First-principles data

Within r²SCAN, Zr substituting for W in WMo2 [P-3m1] (16.7% Zr) is found to have a lattice constant a of 4.489 Å, a lattice constant c of 2.756 Å, a mean distance from the doped site to its 8 nearest neighbours of 2.790 Å and a change in volume per atom of 1.540 %.